Calculated properties

BiSn (I-4m2), biaxial ε∥ = +3.6%, (100) plane by DFT (PBE) -> lowest q = 0 optical phonon frequency ν_opt (minus sign if imaginary) 19.58 1/cm
MgZnO2 (Pmc21) by PET-MAD-S 1.6 (machine-learned potential) -> lowest q = 0 optical phonon frequency ν_opt (minus sign if imaginary) 98.69 1/cm
CNa2SeZn2 (P4mm) by DFT (PBEsol) -> lowest q = 0 optical phonon frequency ν_opt (minus sign if imaginary) 71.66 1/cm
alpha-rhombohedral B, ε = +1.5% along [1-100], all other strain components zero by DFT (r2SCAN) -> lowest q = 0 optical phonon frequency ν_opt (minus sign if imaginary) 484.5 1/cm
ordered HfGe0.5Si0.5O4 (C2) by MACE-MPA-0 (machine-learned potential) -> lowest q = 0 optical phonon frequency ν_opt (minus sign if imaginary) 43.91 1/cm
monoclinic HNaO (P21/m), biaxial ε∥ = +2%, (001) plane by DFT (r2SCAN) -> lowest q = 0 optical phonon frequency ν_opt (minus sign if imaginary) -270.8 1/cm, ε∞ (isotropic average) 2.235, long-wavelength refractive index n∞ averaged over polarisation directions 1.495 [measured: unstrained HNaO (orthorhombic, Cmcm): refractive index = 1.472 (at 589 nm, greatest principal value)]
zinc blende InP (F-43m), uniaxial [110] strain of -3% by GFN1-xTB (tight binding) -> lowest q = 0 optical phonon frequency ν_opt (minus sign if imaginary) 335.6 1/cm
Al3In (Pm-3m), -0.75% biaxial strain in the (111) plane by DFT (LDA) -> lowest q = 0 optical phonon frequency ν_opt (minus sign if imaginary) 82.67 1/cm
GaB2AsSb2 (P3m1) by DFT (PBE) -> lowest q = 0 optical phonon frequency ν_opt (minus sign if imaginary) 48.78 1/cm
wurtzite MgTe, biaxial ε∥ = -1.5%, (0001) plane by MACE-MPA-0+D3(BJ) (machine-learned potential) -> lowest q = 0 optical phonon frequency ν_opt (minus sign if imaginary) 31.25 1/cm
AgCl2Cu (P3m1), biaxial ε∥ = +1.2%, (0001) plane by GFN1-xTB (tight binding) -> lowest q = 0 optical phonon frequency ν_opt (minus sign if imaginary) 40.48 1/cm
ordered NiSi0.25Ge0.75 (Pmn21) by PET-OMat-S (machine-learned potential) -> lowest q = 0 optical phonon frequency ν_opt (minus sign if imaginary) 97.25 1/cm